First-principles data

## amorphous Si3N4 with 4.3 NH2 and 4.3 NH per nm², surface Si atom (bonded to 4 N; 3.6 Å below the adsorbate-free surface's top heavy atom) beside intact adsorbed BuNH2, coverage 0.86 per nm²
r2SCAN+rVV10 results
remark: one small patch, and a learned potential made the glass; the surface is metastable, as it has a lower form; a bond of the surface opens
minimum bond distance r_min(Si–N): 1.73 Å
longest Si-N bond distance: 1.77 Å